| Compound | Space group | System | Theory | Remark | Result |
|---|---|---|---|---|---|
| HfC | Fm-3m | dissolved Sb, rich limits set by the pure elements or spontaneous vacancies, ignoring other compounds | PBEsol on r2SCAN geometries | the same calculation in r2SCAN missed its lab check | equilibrium activation energy of diffusion by C vacancies, from its most stable site (Hf-rich) 3.65 eV; equilibrium activation energy of diffusion by C vacancies, from its most stable site (C-rich) 6.13 eV |
| tantalum carbide | Fm-3m, no. 225 | solute Ga atoms, Δμi ≤ 0 and vacancy E_f ≥ 0 as the only bounds on the rich limits, no limits from other compounds | PBEsol on r2SCAN geometries | the same calculation in r2SCAN missed its lab check | equilibrium activation energy of diffusion by C vacancies, from its most stable site (Ta-rich) 4.29 eV; equilibrium activation energy of diffusion by C vacancies, from its most stable site (C-rich) 5.57 eV |
| molybdenum monocarbide | P-6m2, no. 187 | solute Cd atoms, Δμi ≤ 0 and vacancy E_f ≥ 0 as the only bounds on the rich limits, no limits from other compounds | DFT-r2SCAN | this method missed its lab check; this route is in doubt | equilibrium activation energy of diffusion by C vacancies, from its most stable site (Mo-rich) 7.55 eV; equilibrium activation energy of diffusion by C vacancies, from its most stable site (C-rich) 8.84 eV |